First-principles data

| Crystal | Case | Functional | Valence band maximum below the vacuum level [eV] |
|---|---|---|---|
| CdSeMoO6 | 2D form, biaxially strained in plane by +1.5% | DFT-r2SCAN | 8.86 |